rev-vdW-DF2 run on orthorhombic Pb2AlPd3Cl2 (Imm2) finished: ρ = 7.619 g/cm3, avg. NN distance rNN = 2.636 Å, lattice parameter along the a axis = 3.884 Å, lattice parameter b = 4.536 Å, c lattice constant = 20.58 Å, mean distance between the Cl site and its first-shell neighbors = 2.690 Å
PBE run on orthorhombic ordered Na0.75Rb0.25F (Cmmm), Imma ordered phase, 42% dissimilar pairs finished: ρ = 3.042 g/cm3, avg. NN distance rNN = 2.429 Å, lattice parameter along the a axis = 7.124 Å, lattice parameter b = 10.03 Å, c lattice constant = 3.519 Å
PBEsol run on cubic WCoBa2O6 (Fm-3m), biaxial ε∥ = -0.75%, (001) plane finished: ρ = 7.941 g/cm3, avg. NN distance rNN = 2.122 Å, smallest first-neighbour distance of barium = 2.816 Å, maximum distance from Ba to its first-shell neighbors = 2.839 Å, (001) out-of-plane strain = 0.938 %
PBE run on tetragonal TaLuN2F2 (P-4m2) finished: ρ = 9.633 g/cm3, lattice parameter along the a axis = 3.633 Å, c lattice constant = 5.511 Å
LDA run on Sr2HfNbO6 (I4/m) finished: ρ = 7.008 g/cm3, avg. NN distance rNN = 2.126 Å, lattice parameter along the a axis = 5.629 Å, c lattice constant = 8.116 Å, average of the 6 shortest interatomic distances from the Nb site = 2.004 Å
PBE run on NaCl-type gallium monoarsenide finished: ρ = 6.120 g/cm3, avg. NN distance rNN = 2.697 Å, lattice parameter along the a axis = 5.395 Å, average of the 6 shortest interatomic distances from the Ga site = 2.697 Å [expt.: GaAs (zinc-blende, F-43m): density = 5.317 g/cm³ (X-ray density from lattice constant)]
PBEsol run on cubic Co3Fe5 (Im-3m), biaxial ε∥ = -0.8%, (001) plane finished: ρ = 8.668 g/cm3, avg. NN distance rNN = 2.421 Å, smallest first-neighbour distance of iron = 2.421 Å, maximum distance from Fe to its first-shell neighbors = 2.421 Å, (001) out-of-plane strain = 0.877 %
r²SCAN run on orthorhombic Zr2CaPbO6 (Cmmm) finished: ρ = 6.366 g/cm3, avg. NN distance rNN = 2.186 Å, lattice parameter along the a axis = 8.106 Å, lattice parameter b = 8.115 Å, c lattice constant = 4.170 Å, average of the 8 shortest interatomic distances from the Pb site = 2.730 Å
LDA run on rhombohedral ordered OsGe0.25Si0.75 (R3) finished: ρ = 14.20 g/cm3, avg. NN distance rNN = 2.376 Å, lattice parameter along the a axis = 6.690 Å, c lattice constant = 8.306 Å, average of the 13 shortest interatomic distances from the Os site = 2.720 Å
PBEsol run on trigonal Co3NiPt (P3m1) finished: ρ = 11.43 g/cm3, avg. NN distance rNN = 2.348 Å, lattice parameter along the a axis = 3.829 Å, c lattice constant = 4.925 Å, mean distance between the Co site and its first-shell neighbors = 2.449 Å
PBEsol run on MgAs2O6 (P42/mnm) finished: ρ = 5.219 g/cm3, avg. NN distance rNN = 1.867 Å, lattice parameter along the a axis = 4.455 Å, c lattice constant = 8.661 Å, average of the 6 shortest interatomic distances from the As site = 1.863 Å
PBE run on beta-brass (CuZn) (Pm-3m) finished: ρ = 8.201 g/cm3, avg. NN distance rNN = 2.569 Å, lattice parameter along the a axis = 2.967 Å, average of the 8 shortest interatomic distances from the Zn site = 2.569 Å [expt.: density = 8.32 g/cm³ (zhanghengite, calculated from X-ray cell), a = 2.95 Å (β' (β-brass), CsCl type, 298 K)]
PBEsol run on orthorhombic AlGa2P3 (Imm2) finished: ρ = 3.549 g/cm3, avg. NN distance rNN = 2.357 Å, lattice parameter along the a axis = 3.856 Å, lattice parameter b = 11.56 Å, c lattice constant = 5.445 Å, average of the 4 shortest interatomic distances from the P site = 2.359 Å
PBEsol run on orthorhombic NbScBa2O6 (Pmm2) finished: ρ = 6.093 g/cm3, avg. NN distance rNN = 2.141 Å, lattice parameter along the a axis = 4.083 Å, lattice parameter b = 8.223 Å, c lattice constant = 4.128 Å, average of the 5 shortest interatomic distances from the Sc site = 2.079 Å
LDA run on NaCl-type lithium fluoride finished: ρ = 2.879 g/cm3, avg. NN distance rNN = 1.956 Å, lattice parameter along the a axis = 3.912 Å, average of the 6 shortest interatomic distances from the Li site = 1.956 Å [expt.: density = 2601 kg/m³, or 2.601 g/cm³ (298 K), a = 4.017 Å]
r²SCAN run on rhombohedral ordered AlP0.5As0.5 (R3m) finished: ρ = 3.067 g/cm3, avg. NN distance rNN = 2.392 Å, lattice parameter along the a axis = 3.940 Å, c lattice constant = 19.31 Å, shortest Al–X distance (X any atom) = 2.371 Å
PBEsol run on PtPdNi2 (R3m) finished: ρ = 13.51 g/cm3, avg. NN distance rNN = 2.503 Å, lattice parameter along the a axis = 2.657 Å, c lattice constant = 25.26 Å, average of the 12 shortest interatomic distances from the Pt site = 2.686 Å
PBE run on tetragonal Ti2CN (P4/mmm) finished: ρ = 5.126 g/cm3, avg. NN distance rNN = 2.144 Å, lattice parameter along the a axis = 3.032 Å, c lattice constant = 4.290 Å, average of the 6 shortest interatomic distances from the Ti site = 2.144 Å
rVV10 run on tetragonal PbHgSe2 (P4mm), at 2 GPa finished: ρ = 8.608 g/cm3, avg. NN distance rNN = 2.844 Å
PBEsol run on MgZn3Se4 (R3m) finished: ρ = 4.773 g/cm3, avg. NN distance rNN = 2.454 Å, lattice parameter along the a axis = 4.034 Å, c lattice constant = 39.73 Å, average of the 4 shortest interatomic distances from the Se site = 2.475 Å
PBE run on cubic SnPtCuAu (F-43m) finished: ρ = 14.08 g/cm3, avg. NN distance rNN = 2.802 Å, lattice parameter along the a axis = 6.471 Å, average of the 8 shortest interatomic distances from the Au site = 2.802 Å
PBEsol run on trigonal ordered In0.5Ga0.5Sb (P3m1) finished: ρ = 5.621 g/cm3, avg. NN distance rNN = 2.714 Å, lattice parameter along the a axis = 4.460 Å, c lattice constant = 14.68 Å, average of the 4 shortest interatomic distances from the Sb site = 2.740 Å
PBEsol run on PdFe3 (Fm-3m) finished: ρ = 9.158 g/cm3, avg. NN distance rNN = 2.527 Å, lattice parameter along the a axis = 5.835 Å, average of the 8 shortest interatomic distances from the Fe site = 2.527 Å
PBE run on rhombohedral NiMnC2O6 (R-3) finished: ρ = 3.939 g/cm3, avg. NN distance rNN = 1.469 Å, lattice parameter along the a axis = 4.717 Å, c lattice constant = 15.34 Å, average of the 6 shortest interatomic distances from the Mn site = 2.192 Å
PBE+D3(BJ) run on trigonal Pb3ZrS4Se4 (P3m1) finished: ρ = 6.597 g/cm3, avg. NN distance rNN = 2.747 Å, lattice parameter along the a axis = 3.900 Å, c lattice constant = 22.10 Å, average of the 6 shortest interatomic distances from the Pb site = 2.791 Å
PBE run on orthorhombic ordered Cd0.8Zn0.2Se (Imm2) finished: ρ = 5.321 g/cm3, avg. NN distance rNN = 2.602 Å, lattice parameter along the a axis = 4.305 Å, lattice parameter b = 21.60 Å, c lattice constant = 6.107 Å, average of the 4 shortest interatomic distances from the Se site = 2.644 Å
PBEsol run on hexagonal nickel monoaluminide (P6_3/mmc) finished: ρ = 5.841 g/cm3, avg. NN distance rNN = 2.475 Å, lattice parameter along the a axis = 2.707 Å, c lattice constant = 7.678 Å, average of the 12 shortest interatomic distances from the Ni site = 2.591 Å [expt.: NiAl (Pm-3m): density = 5.9 g/cm³ (298 K)]
r²SCAN run on orthorhombic NbZrC2 (Pmmn) finished: ρ = 7.145 g/cm3, avg. NN distance rNN = 2.265 Å, lattice parameter along the a axis = 3.238 Å, lattice parameter b = 4.600 Å, c lattice constant = 6.496 Å, average of the 6 shortest interatomic distances from the Nb site = 2.270 Å
PBE run on zinc-blende carborundum finished: ρ = 3.171 g/cm3, avg. NN distance rNN = 1.896 Å, lattice parameter along the a axis = 4.379 Å, shortest Si–X distance (X any atom) = 1.896 Å [expt.: density = 3.2 g/cm³ (cubic, 298 K), a = 4.36 Å (β (cubic))]
PBE run on NbVCN (Pmm2) finished: ρ = 6.963 g/cm3, avg. NN distance rNN = 2.159 Å, lattice parameter along the a axis = 2.772 Å, lattice parameter b = 2.917 Å, c lattice constant = 5.011 Å, average of the 6 shortest interatomic distances from the V site = 2.148 Å
PBE run on monoclinic ordered Sn0.5Si0.5O2 (P2_1) finished: ρ = 3.481 g/cm3, avg. NN distance rNN = 1.749 Å, lattice parameter along the a axis = 5.281 Å, lattice parameter b = 4.936 Å, c lattice constant = 7.715 Å, conventional unit cell angle β = 90.04 degrees
rev-vdW-DF2 run on orthorhombic Sn2SbS2Br3 (Cmc2_1) finished: ρ = 4.688 g/cm3, avg. NN distance rNN = 2.705 Å, lattice parameter along the a axis = 4.122 Å, lattice parameter b = 13.99 Å, c lattice constant = 16.29 Å, average of the 2 shortest interatomic distances from the Br site = 2.915 Å